HfC (Fm-3m), dissolved Zn, rich limits set by the pure elements or spontaneous vacancies, ignoring other compounds by RPBE on r2SCAN geometries (remark: the same calculation in r2SCAN missed its lab check) → equilibrium activation energy of diffusion by Hf vacancies, from its most stable site (Hf-rich) 12.99 eV, equilibrium activation energy of diffusion by C vacancies, from its most stable site (Hf-rich) 3.36 eV, equilibrium activation energy of diffusion by Hf vacancies, from its most stable site (C-rich) 9.63 eV, equilibrium activation energy of diffusion by C vacancies, from its most stable site (C-rich) 4.48 eV